Calculated properties

crystal & symmetry & theory & result \\
\hline
ABW-type CsFeSiO4 & - & r²SCAN & density 3.85 g/cm³; energy above competing phases -28 meV/atom; cohesive energy 5.44 eV/atom \\
CoMn2O5 & No. 6 & r²SCAN+U & energy of formation -1.73 eV per atom \\
GeW2S6 & No. 14 & r²SCAN+rVV10 & density 5.31 g/cm³; energy above competing phases 40 meV/atom; cohesive energy 5.07 eV/atom \\
VO & No. 59 & HSE06 & largest atomic moment 2.16 μB; magnetisation 0.00 T; lead of parallel spins over the best other order -357 meV per magnetic atom \\